Computed values

monoclinic HfO2 in P21/c, Mg on Hf's site next to Ta on Hf's site, charge 0, spin 1/2, about C1 symmetry, nucleus: O with 1 Mg at 2.16 Å and 2 Hf at 2.17 to 2.23 Å, with the most spin | HSE (remark: this charge is never the stable one) | ¹⁷O HFC principal value A_ii (lowest in magnitude) 82.8 MHz | oxygen-17 hyperfine interaction tensor eigenvalue with the middle absolute value 83.4 MHz | ¹⁷O principal hyperfine coupling constant (largest in magnitude) -301 MHz | core-polarization contribution to the ¹⁷O isotropic hyperfine coupling constant 108 MHz
monoclinic ZrO2 in P21/c, Os on Zr's site, charge +1, spin 3/2, about C1 symmetry, nucleus: O with 1 Os at 1.90 Å and 2 Zr at 2.12 to 2.23 Å, 1.9 Å from the atom with the most spin | HSE | ¹⁷O HFC principal value A_ii (lowest in magnitude) 5.62 MHz | oxygen-17 hyperfine interaction tensor eigenvalue with the middle absolute value -8.89 MHz | ¹⁷O principal hyperfine coupling constant (largest in magnitude) -12.7 MHz | core-polarization contribution to the ¹⁷O isotropic hyperfine coupling constant 7.48 MHz
α-Al2O3 in R-3c, Cr on Al's site, charge +2, spin 1/2, about C1 symmetry, nucleus: O with 3 Al at 1.88 to 2.02 Å and 1 Cr at 1.94 Å, 1.94 Å from the atom with the most spin | HSE | ¹⁷O HFC principal value A_ii (lowest in magnitude) 1.26 MHz | oxygen-17 hyperfine interaction tensor eigenvalue with the middle absolute value -4.44 MHz | ¹⁷O principal hyperfine coupling constant (largest in magnitude) 8.64 MHz | core-polarization contribution to the ¹⁷O isotropic hyperfine coupling constant -1.88 MHz
ordered Hf0.5Zr0.5O2 in Pc, Sc_Hf center, polar orthorhombic phase, Hf and Zr in alternate (001) planes, charge +1, spin 1, about C1 symmetry, nucleus: O with 2 Zr at 2.03 to 2.26 Å and 1 Hf at 2.12 Å, 2.57 Å from the atom with the most spin | HSE (remark: a lower, rearranged state exists) | ¹⁷O HFC principal value A_ii (lowest in magnitude) 0.72 MHz | oxygen-17 hyperfine interaction tensor eigenvalue with the middle absolute value 0.99 MHz | ¹⁷O principal hyperfine coupling constant (largest in magnitude) -23.2 MHz | core-polarization contribution to the ¹⁷O isotropic hyperfine coupling constant 6.79 MHz
beta-Ga2O3, (N_O + Zn_Ga) complex, charge +3, spin 1/2, on the Ga site with 4 O at a mean 1.84 Å and the O site with 3 Ga at a mean 1.91 Å, about Cs symmetry, nucleus: O with 3 Ga at 1.81 to 1.95 Å, 3.04 Å from the atom with the most spin | HSE | ¹⁷O HFC principal value A_ii (lowest in magnitude) -1.92 MHz | oxygen-17 hyperfine interaction tensor eigenvalue with the middle absolute value -2.41 MHz | ¹⁷O principal hyperfine coupling constant (largest in magnitude) -7.01 MHz | core-polarization contribution to the ¹⁷O isotropic hyperfine coupling constant 0.87 MHz
HfO4Si in I41/amd, Mn_Hf center, charge -1, spin 2, about C2v symmetry, nucleus: O with 1 Si at 1.60 Å and 1 Hf at 2.01 Å, 2.58 Å from the atom with the most spin, mean of 2 alike | HSE | ¹⁷O HFC principal value A_ii (lowest in magnitude) -2.00 MHz | oxygen-17 hyperfine interaction tensor eigenvalue with the middle absolute value -2.11 MHz | ¹⁷O principal hyperfine coupling constant (largest in magnitude) -6.14 MHz | core-polarization contribution to the ¹⁷O isotropic hyperfine coupling constant 0.64 MHz
bixbyite In2O3, (N_O + Zn_In) complex, charge +2, spin 1, on the In site with 6 O at a mean 2.19 Å, about C1 symmetry, nucleus: O with 4 In at 2.15 to 2.24 Å, 2.98 Å from the atom with the most spin | HSE | ¹⁷O HFC principal value A_ii (lowest in magnitude) -1.57 MHz | oxygen-17 hyperfine interaction tensor eigenvalue with the middle absolute value -2.46 MHz | ¹⁷O principal hyperfine coupling constant (largest in magnitude) -7.21 MHz | core-polarization contribution to the ¹⁷O isotropic hyperfine coupling constant 1.64 MHz